Crystal  Space group  Functional  Remark  ΔH$_f$ [eV per atom]
C$_6$H$_6$Se$_6$  P2$_1$/c  PBEsol+D3(BJ)  doubtful: it includes the strain energy of another functional's geometry  0.3